Simulation summary

1. NaRa$_{2}$O$_{6}$Br (Fm$\bar{3}$m), ε$_{biax}$ = -0.5% in the (001) plane: HSE06 density 7.485 g cm⁻³, mean nearest-neighbour (NN) spacing 2.075 Å, shortest O nearest-neighbour distance 1.781 Å, longest O bond length in the first coordination shell 1.784 Å
2. ZrNbP (I4/mmm): HSE06 shear modulus (VRH average) 67.47 GPa, Young's modulus E in the Hill approximation 179.9 GPa, C$_{11}$ 217.5 GPa, C$_{12}$ 192.9 GPa, C$_{13}$ 113.5 GPa, C$_{33}$ 345.3 GPa
3. ZrTiTe$_{4}$ (P2/m): BEEF-vdW min. optical phonon freq. at Γ (imag. as negative) 49.17 cm-1
4. PdCuSc2 (Fm-3m), on the lattice of PdCuAl2: PBEsol DOS within ~0.2 eV of E$_{F}$ 0.673 states/eV per atom, mean Fermi velocity ⟨v$_{F}$⟩ 4.986 10⁵ m/s